Calculated properties

formula	system	functional	remark	bond dissociation energy at 0 K [eV]
the gas-phase dissociation SiH2FBr → SiH2Br + F	-	B2GP-PLYP-D3(BJ)//ωB97X-D3(BJ)	not checked against measurements	6.46
Ru(CO)$_{3}$(PH$_{3}$) → Ru(CO)$_{3}$ + PH$_{3}$ (gas phase)	-	B2GP-PLYP-D3(BJ)//ωB97X-D3(BJ)	not checked against measurements	1.77
gas-phase bond fission of SbFCl$_{2}$ yielding SbFCl + Cl	-	B2GP-PLYP-D3(BJ)//ωB97X-D3(BJ)	not checked against measurements	3.44
the gas-phase dissociation SiCl(NMe2)2 → SiCl(NMe2) + NMe2	-	B2GP-PLYP-D3(BJ)//ωB97X-D3(BJ)	not checked against measurements	1.96
CoO(OH) → CoO + OH (gas phase)	-	B2GP-PLYP-D3(BJ)//ωB97X-D3(BJ)	not checked against measurements; spin-contaminated	4.57
gas-phase dissociation c-C4H2F6 → C4H2F5 (SMILES F[C]1CC(F)(F)C1(F)F) + F	parent molecule: 1,1,2,2,3,3-hexafluorocyclobutane	PBE0-D3(BJ)//ωB97X-D3(BJ)	not checked against measurements	4.88
the gas-phase dissociation HfCl3(OAc) → HfCl2(OAc) + Cl	-	r2SCAN-D4//ωB97X-D3(BJ)	not checked against measurements	5.22
S$_{2}$Cl$_{2}$ → SCl + SCl (gas phase)	parent molecule: disulfur dichloride	r2SCAN-D4//ωB97X-D3(BJ)	not checked against measurements	2.72
ZnH(NH$_{2}$) → ZnH + NH$_{2}$ (gas phase)	-	r2SCAN-D4//ωB97X-D3(BJ)	not checked against measurements	3.44
gas-phase bond fission of PdBr$_{2}$ yielding PdBr + Br	-	B2GP-PLYP-D3(BJ)//ωB97X-D3(BJ)	not checked against measurements	1.97
gas-phase dissociation TaCl2(OMe) → TaCl(OMe) + Cl	-	r2SCAN-D4//ωB97X-D3(BJ)	not checked against measurements; a ground state's spin is unsure	4.81
gas-phase bond fission of Si$_{2}$H$_{5}$Cl yielding SiH$_{3}$SiHCl + H	parent molecule: chlorodisilane	PBE0-D3(BJ)//ωB97X-D3(BJ)	not checked against measurements	3.55